1. amorphous SiO2 with 4.1 OH per nm², reaction O-H* + MoO2Cl2 → O-MoO2Cl* + HCl at a full inhibitor layer of benzotriazole (bound by benzotriazole + OH* → C6H4N3* + H2O; 2.1 per nm²), less one molecule per cell,, 1.45 nm² cell, gas at 10 Pa: transition-state theory on rev-vdW-DF2//r²SCAN+rVV10 (remark: not checked against measurements; one patch of a glass that a learned potential made; the reference layer relaxed to a lower form; the slab has a lower form; with estimated vibrations) log₁₀ of the net reaction rate per surface site (s⁻¹) at 250 °C, side reactions ignored -3.1, log₁₀ of the net reaction rate per surface site (s⁻¹) at 400 °C, side reactions ignored -2.5, log₁₀ of the net reaction rate per surface site (s⁻¹) at 550 °C, side reactions ignored -2.1
2. clean ruthenium (0001) surface, reaction Hf(NMe2)4 → Hf(NMe2)3* + NMe2* (Hf(NMe2)4 = tetrakis(dimethylamido)hafnium) at a full inhibitor layer of benzotriazole (bound by benzotriazole → C6H5N3*; 1.9 per nm²), supercell area 1.57 nm², p_gas = 10 Pa: transition-state theory on optB88-vdW//r²SCAN+rVV10 (remark: not checked against measurements; an unconfirmed saddle; the product can fall back, so it assumes a further step that takes 1 s; with estimated vibrations) log₁₀ of the net reaction rate per surface site (s⁻¹) at 150 °C, side reactions ignored -0.7, log₁₀ of the net reaction rate per surface site (s⁻¹) at 250 °C, side reactions ignored -4.4, log₁₀ of the net reaction rate per surface site (s⁻¹) at 350 °C, side reactions ignored -6.9
3. amorphous Si3N4 with 4.3 NH2 and 4.3 NH per nm², reaction N-[C3H7Cl2Si]* + HfCp(NMe2)3 → N-Hf(C5H5)(NMe2)2* + [C3H7Cl2Si]NMe2 (HfCp(NMe2)3 = (cyclopentadienyl)tris(dimethylamido)hafnium) at a full inhibitor layer of trichloro(propyl)silane (bound by Si(nPr)Cl3 + H* → SiC3H7Cl2* + HCl; 2.6 per nm²), 1.16 nm² cell, gas at 10 Pa: transition-state theory on HSE06-D3(BJ)//r²SCAN+rVV10 (remark: not checked against measurements; from a constrained structure, not a true saddle; its edge-sharing tetrahedra may be unusually reactive; one patch of a glass that a learned potential made; the final products' energy is unknown; the slab has a lower form; with estimated vibrations) log₁₀ of the net reaction rate per surface site (s⁻¹) at 150 °C, side reactions ignored -82.6, log₁₀ of the net reaction rate per surface site (s⁻¹) at 250 °C, side reactions ignored -67.7, log₁₀ of the net reaction rate per surface site (s⁻¹) at 350 °C, side reactions ignored -57.5